Simulation summary

## triclinic In12C2P3N (P1), +2.4% biaxial strain parallel to (001), zero out-of-plane strain
PBEsol results
DOS within ~0.4 eV of EF: 0.284 states/eV per atom
energy relative to the unstrained structure: 9.387 meV atom⁻¹
⟨σ∥⟩ (tension positive): 2.918 GPa

## SmAuO3 (Pm-3m)
PET-OMat-S (machine-learned potential) results
remark: without LO-TO splitting
top zone-centre optical mode: 691 1/cm